CuC4N2H4Cl2, C_N^0 center in a sheet, 26 atoms/cell by r²SCAN → calculated width of the largest electronic gap close to E_F 1.130 eV, calculated gap between the highest occupied and lowest unoccupied levels 1.087 eV
berndtite (S2Sn) (P-3m1), Se_Sn center, 1 out of 9 by DD-r2SCANH → calculated width of the largest electronic gap close to E_F 2.451 eV, calculated gap between the highest occupied and lowest unoccupied levels 2.451 eV [measured: S2Sn (P-3m1): band gap = 2.1 eV (n-type)]